DFT results

formula & case & theory & remark & core-level Si 2p3/2 binding energy (from the vacuum level of the adsorbate-free surface, calibrated to one measured line) [eV] & core-level Si 2p3/2 binding-energy shift (relative to the substrate's own line) [eV] \\
\hline
amorphous Si$_{3}$N$_{4}$ slab with 4.3 F/nm² and 4.3 NH/nm² on its surface & surface Si atom (bonded to 4 N, and to O of the adsorbate; 1.5 Å below the adsorbate-free surface's top heavy atom) beside reacted acetic acid (split into C2H3O2 (on Si) and H (on N)), adsorbate coverage of 0.86 per nm² & HSE06 ΔSCF on r²SCAN+rVV10 geometries & its lab check passed, but had no case like this; one small patch, and a learned potential made the glass; the surface is metastable, as it has a lower form; other products may be lower & 107.49 & 0.40 \\